DFT results

Crystal & Space group & Case & experiment & Functional & Remark & Result \\
\hline
hexagonal Rb3Sb & P63/mmc & +2.4% biaxial strain in the (0001) plane, other dimensions held & Rb3Sb (cubic): band gap = 1.0 eV (p-type) & PBE0@PBE & - & calculated band-gap energy 1.2 eV \\
trigonal SnO2 & P3_221 & - & SnO2 (P42/mnm): band gap = 3.54 eV & PBE0 & - & calculated band-gap energy 4.1 eV \\
rhombohedral LiSbSe2 & R-3m & - & - & PET-MAD-S 1.6 (machine-learned potential) & - & ΔHf -0.7 eV per atom \\
cubic Al & Fm-3m & - & C12 = 61 GPa (fcc, single crystal), Poisson's ratio = 0.34 (pure, soft) & GGA-PBEsol & doubtful & elastic constant C12 64.28 GPa; polycrystalline Poisson's ratio ν (Hill average) 0.325 \\
thiospinel NiCo2S4 & - & - & - & SCAN & - & density of states N(E) averaged over approximately EF ± 0.4 eV 0.483 states/eV per atom \\
monoclinic Ta5O12 & C2 & - & - & CHGNet 0.3.0 (machine-learned potential) & doubtful: it relaxed to a cell whose proportions differ from the given one's by over 8%; without LO-TO splitting & ω_max(Γ) 793 cm⁻¹ \\
orthorhombic Ga3AlP2As2 & Amm2 & +2.4% uniaxial strain along [010] & - & GGA-PBE & - & V/N 23 Å^3/atom \\
tetragonal Mn2SbO6 & P4_2/mnm & - & - & PBE+U & - & unit-cell edge length a 4.640 Å; lattice parameter c 9.166 Å \\
tetragonal WO2Se & P4/mmm & - & - & PBEsol+U & - & V/N 18 Å^3/atom \\
zinc-blende HgSe & - & +2.4% biaxial strain in the (001) plane & - & r²SCAN & doubtful: differences from other cells or methods may come from unequal k-meshes, smearings or other settings & lowest zone-centre optic mode frequency (negative when imaginary) 105.7 cm⁻¹ \\
cubic Ti3Sn & Pm-3m & - & - & PET-OMat-S (machine-learned potential) & - & V/N 18 Å^3/atom \\
α-AlF3 & - & - & - & PET-OMat-S+D3(BJ) (machine-learned potential) & - & elastic constant C44 78.19 GPa; polycrystalline Poisson's ratio ν (Hill average) -0.020; longitudinal acoustic velocity (polycrystalline average) 6.219 km s⁻¹; polycrystalline transverse sound velocity 4.440 km s⁻¹; Debye characteristic temperature from elastic data 642.7 K \\
trigonal PtSiCSn & P3m1 & - & - & MACE-MPA-0 (machine-learned potential) & - & V/N 17 Å^3/atom \\
defect chalcopyrite ZnGa2S4 & - & +1% biaxial strain in the (001) plane & - & GGA-PBEsol & - & hole effective mass (harmonic mean over directions) 0.433 m0; strain energy 0.724 meV per atom; mean biaxial stress (tension positive) 0.657 GPa \\
orthorhombic HfZr2O6 & Immm & at 16 GPa & - & GGA-PBEsol & - & unit-cell edge length a 3.507 Å; unit cell dimension b 4.960 Å; lattice parameter c 10.52 Å; crystallographic density Dx 8.290 g/cm^3; average nearest-neighbour interatomic distance 2.141 Å; distance from oxygen to the closest atom in its first coordination shell 2.136 Å \\
Sr2TiNbO6 & P4/mmm & +2.4% uniaxial strain along [001], other dimensions held & - & GGA-PBEsol & - & density of states N(E) averaged over approximately EF ± 0.2 eV 0.197 states/eV per atom; strain energy 7.029 meV per atom; σ_uniaxial (tensile > 0) 7.509 GPa \\